Ru adatom at a close-packed Cu(100) step by r2SCAN+rVV10 (remark: this method missed its lab check on metal adatoms; one such structure, met by chance) → atomic adsorption energy with respect to the isolated atom, once incorporated into or reconstructing the surface -4.820 eV